r2SCAN run on CuIn0.1Sc0.9O2 [R-3m, rhombohedral], statistically disordered mixed crystal finished: average indium–oxygen nearest-neighbour (NN) separation = 2.17 Å, average scandium–oxygen nearest-neighbour (NN) separation = 2.12 Å
r2SCAN run on YLaO3 [Ia-3], random alloy finished: average yttrium–oxygen nearest-neighbour (NN) separation = 2.31 Å, average lanthanum–oxygen nearest-neighbour (NN) separation = 2.43 Å